First-principles data

rhombohedral In3BP4 (#160)
functional: GFN1-xTB (tight binding)
volume: 23.1 Å³ per atom

rhombohedral HgZn4S2Te3 (#160)
functional: DFT (PBEsol)
volume: 25.5 Å³ per atom

Mn2FeSi (F-43m)
functional: DFT (PBEsol)
remark: not the ground state; doubtful
Debye characteristic temperature from elastic data: 659.4 K

hexagonal SrHfAu2Ga2 (#187)
functional: PET-OMat-S (machine-learned potential)
G_H: 38.08 GPa
Hill-averaged Young's modulus: 97.37 GPa
C11: 169.1 GPa
C12: 74.53 GPa
C13: 27.93 GPa
C33: 100.3 GPa

tetragonal HfPdZn4 (#123)
functional: PET-MAD-S 1.6 (machine-learned potential)
G_H: 39.84 GPa
Hill-averaged Young's modulus: 106.2 GPa
C11: 128.0 GPa
C12: 99.68 GPa
C13: 89.15 GPa
C33: 140.2 GPa

rhombohedral SrPdF6 (#166)
functional: rev-vdW-DF2
enthalpy of formation: -2.39 eV/atom

cubic AlVO4 (aluminum orthovanadate) (#227)
functional: HSE06 hybrid DFT
B_0: 208 GPa

trigonal In2Ga2As3Sb (#156), under an applied pressure of 1 GPa
functional: r2SCAN meta-GGA
cell length a: 4.202 Å
c lattice constant: 13.99 Å
D_calc: 5.555 g/cc
mean nearest-neighbour (NN) spacing: 2.541 Å
smallest first-neighbour distance of indium: 2.600 Å
longest In–X distance (X = first-shell neighbor): 2.802 Å

tetragonal VGe2 (vanadium digermanide) (#139)
functional: SevenNet-0 (machine-learned potential)
remark: without LO-TO splitting
top zone-centre optical mode: 195 1/cm

trigonal BaZrAs2O8 (#164)
functional: r2SCAN meta-GGA
enthalpy of formation: -2.38 eV/atom

orthorhombic Si2CN4 (#41), +2.4% axial strain in the [100] direction
functional: r2SCAN+rVV10
calculated smallest direct gap: 4.951 eV

orthorhombic BaMgSO (#63)
functional: DFT (PBEsol)
enthalpy of formation: -2.27 eV/atom